Calculated properties

- C13H14BN3O (space group P1): r2SCAN + spin-orbit coupling magnitude of the valence-band spin splitting 0.00 meV, conduction-electron spin splitting 0.00 meV